Calculated properties

We ran DFT (r2SCAN) on Y₃ScIr₄ (space group P4/mmm) and found that its computed band gap with SOC is 0.00 eV.